Simulation summary

the isolated neutral Na–Sn diatomic system (lowest-energy state found, classical scattering from the repulsive branch, as a function of c.m. collision energy) was studied in scalar-relativistic Hartree-Fock (remark: not checked against measurements), where its cross section for momentum transfer at an energy of 100 eV equals 3.65 Å², its cross section for momentum transfer at an energy of 300 eV equals 2.20 Å², its cross section for momentum transfer at an energy of 1000 eV equals 1.07 Å² and its cross section for momentum transfer at an energy of 3000 eV equals 0.503 Å².
Within scalar-relativistic PBE0, the isolated neutral C–Xe diatomic system (lowest-energy state found, classical scattering from the repulsive branch, as a function of c.m. collision energy) (remark: not checked against measurements) is found to have a cross section for momentum transfer at an energy of 100 eV of 3.18 Å², a cross section for momentum transfer at an energy of 300 eV of 1.76 Å², a cross section for momentum transfer at an energy of 1000 eV of 0.812 Å² and a cross section for momentum transfer at an energy of 3000 eV of 0.349 Å².
Within scalar-relativistic MP2, an isolated pair of neutral Be and N atoms (lowest electronic state found, classical scattering by the repulsive part of the potential, by centre-of-mass energy) (remark: not checked against measurements) is found to have a cross section for momentum transfer at an energy of 100 eV of 0.993 Å², a cross section for momentum transfer at an energy of 300 eV of 0.418 Å², a cross section for momentum transfer at an energy of 1000 eV of 0.145 Å² and a cross section for momentum transfer at an energy of 3000 eV of 0.0431 Å².
Within scalar-relativistic PBE0, an isolated pair of neutral Se and Ta atoms (lowest electronic state found, classical scattering by the repulsive part of the potential, by centre-of-mass energy) (remark: not checked against measurements) is found to have a cross section for momentum transfer at an energy of 100 eV of 4.79 Å², a cross section for momentum transfer at an energy of 300 eV of 3.05 Å², a cross section for momentum transfer at an energy of 1000 eV of 1.71 Å² and a cross section for momentum transfer at an energy of 3000 eV of 0.960 Å².
Within scalar-relativistic ωB97M-V, the isolated neutral Sr–Tl diatomic system (lowest-energy state found, classical scattering from the repulsive branch, as a function of c.m. collision energy) (remark: not checked against measurements) is found to have a cross section for momentum transfer at an energy of 100 eV of 5.65 Å², a cross section for momentum transfer at an energy of 300 eV of 3.54 Å², a cross section for momentum transfer at an energy of 1000 eV of 2.02 Å² and a cross section for momentum transfer at an energy of 3000 eV of 1.11 Å².
Within scalar-relativistic CCSD(T), the isolated neutral K–Lu diatomic system (lowest-energy state found, classical scattering from the repulsive branch, as a function of c.m. collision energy) (remark: not checked against measurements) is found to have a cross section for momentum transfer at an energy of 100 eV of 4.36 Å², a cross section for momentum transfer at an energy of 300 eV of 2.60 Å² and a cross section for momentum transfer at an energy of 1000 eV of 1.39 Å².
Within scalar-relativistic MP2, the isolated neutral In–Pb diatomic system (lowest-energy state found, classical scattering from the repulsive branch, as a function of c.m. collision energy) (remark: not checked against measurements) is found to have a cross section for momentum transfer at an energy of 100 eV of 5.86 Å² and a cross section for momentum transfer at an energy of 300 eV of 3.91 Å².
the isolated neutral He–Sb diatomic system (lowest-energy state found, classical scattering from the repulsive branch, as a function of c.m. collision energy) was studied in scalar-relativistic LDA (remark: not checked against measurements), where its cross section for momentum transfer at an energy of 100 eV equals 1.80 Å², its cross section for momentum transfer at an energy of 300 eV equals 0.894 Å², its cross section for momentum transfer at an energy of 1000 eV equals 0.362 Å² and its cross section for momentum transfer at an energy of 3000 eV equals 0.135 Å².
Within scalar-relativistic LDA, an isolated pair of neutral Zn and Cd atoms (lowest electronic state found, classical scattering by the repulsive part of the potential, by centre-of-mass energy) (remark: not checked against measurements) is found to have a cross section for momentum transfer at an energy of 100 eV of 4.41 Å², a cross section for momentum transfer at an energy of 300 eV of 2.80 Å², a cross section for momentum transfer at an energy of 1000 eV of 1.51 Å² and a cross section for momentum transfer at an energy of 3000 eV of 0.806 Å².
the isolated neutral B–Zn diatomic system (lowest-energy state found, classical scattering from the repulsive branch, as a function of c.m. collision energy) was studied in scalar-relativistic PBE0 (remark: not checked against measurements), where its cross section for momentum transfer at an energy of 100 eV equals 1.91 Å², its cross section for momentum transfer at an energy of 300 eV equals 1.05 Å², its cross section for momentum transfer at an energy of 1000 eV equals 0.471 Å² and its cross section for momentum transfer at an energy of 3000 eV equals 0.189 Å².
Within scalar-relativistic LDA, an isolated pair of neutral Ne and As atoms (lowest electronic state found, classical scattering by the repulsive part of the potential, by centre-of-mass energy) (remark: not checked against measurements) is found to have a cross section for momentum transfer at an energy of 100 eV of 2.71 Å², a cross section for momentum transfer at an energy of 300 eV of 1.64 Å², a cross section for momentum transfer at an energy of 1000 eV of 0.784 Å² and a cross section for momentum transfer at an energy of 3000 eV of 0.355 Å².
Within scalar-relativistic MP2, an isolated pair of neutral Ca and Ag atoms (lowest electronic state found, classical scattering by the repulsive part of the potential, by centre-of-mass energy) (remark: not checked against measurements) is found to have a cross section for momentum transfer at an energy of 100 eV of 4.08 Å², a cross section for momentum transfer at an energy of 300 eV of 2.49 Å², a cross section for momentum transfer at an energy of 1000 eV of 1.36 Å² and a cross section for momentum transfer at an energy of 3000 eV of 0.684 Å².
the isolated neutral F–K diatomic system (lowest-energy state found, classical scattering from the repulsive branch, as a function of c.m. collision energy) was studied in scalar-relativistic ωB97M-V (remark: not checked against measurements), where its cross section for momentum transfer at an energy of 100 eV equals 2.22 Å², its cross section for momentum transfer at an energy of 300 eV equals 1.28 Å², its cross section for momentum transfer at an energy of 1000 eV equals 0.595 Å² and its cross section for momentum transfer at an energy of 3000 eV equals 0.237 Å².
Within scalar-relativistic MP2, the isolated neutral Te–Os diatomic system (lowest-energy state found, classical scattering from the repulsive branch, as a function of c.m. collision energy) (remark: not checked against measurements) is found to have a cross section for momentum transfer at an energy of 100 eV of 5.64 Å² and a cross section for momentum transfer at an energy of 300 eV of 3.75 Å².
Within scalar-relativistic LDA, the isolated neutral Fe–Xe diatomic system (lowest-energy state found, classical scattering from the repulsive branch, as a function of c.m. collision energy) (remark: not checked against measurements) is found to have a cross section for momentum transfer at an energy of 100 eV of 4.42 Å², a cross section for momentum transfer at an energy of 300 eV of 2.78 Å², a cross section for momentum transfer at an energy of 1000 eV of 1.51 Å² and a cross section for momentum transfer at an energy of 3000 eV of 0.796 Å².
Within scalar-relativistic LDA, an isolated pair of neutral Ne and Te atoms (lowest electronic state found, classical scattering by the repulsive part of the potential, by centre-of-mass energy) (remark: not checked against measurements) is found to have a cross section for momentum transfer at an energy of 100 eV of 3.40 Å², a cross section for momentum transfer at an energy of 300 eV of 2.09 Å², a cross section for momentum transfer at an energy of 1000 eV of 1.02 Å² and a cross section for momentum transfer at an energy of 3000 eV of 0.481 Å².